DFT results

monoclinic Al2PuCl8 (C2/c) was studied in r2SCAN+rVV10, where its magnitude of the Pu spin magnetic moment with spin-orbit coupling equals 5.31 μB and its total spin moment M_spin with spin–orbit coupling (SOC) equals 5.87 μB per formula unit.
triclinic NaTbSi2O6 (P-1) was studied in r²SCAN, where its B/G ratio equals 1.67, its longitudinal sound velocity vL equals 5.92 km/s, its shear sound velocity equals 3.42 km/s, its average sound velocity equals 3.79 km/s, its Debye temperature θD equals 467 K and its glass limit of κ_lat equals 1.2 W m⁻¹ K⁻¹.
tetragonal Cu2MnAlSe4 (I-42m) was studied in r²SCAN, where its density of states at the Fermi level equals 0.41 per eV per atom.
monoclinic Ac3Ru2O10 (C2/m) was studied in r²SCAN, where its Fermi-level density of states g(EF) in the presence of SOC equals 0.25 per eV per atom.